r²SCAN+rVV10 run on shorted FeCAP made of (001)-oriented Pca21 Hf0.5Zr0.5O2 and (111)-oriented, titanium-terminated TiN electrodes, 8 cation planes thick, ordered alloy, rock-salt TiN strained to fit the film, abrupt single-domain model, polarization counted from cubic fluorite, polarized from bottom to top, with one O vacancy in the outermost layer at the top interface, one per 79 Å², neutral cell (remark: not checked against measurements; the film became distorted at an interface) finished: distance of the closest oxygen atom from the vacancy site in the optimised geometry = 2.29 angstrom, distance of the closest hafnium atom from the vacancy site in the optimised geometry = 1.91 angstrom